First-principles data

La3CoO (Pm-3m) by r2SCAN meta-GGA => magnetic moment per atom 0.31 μ_B/atom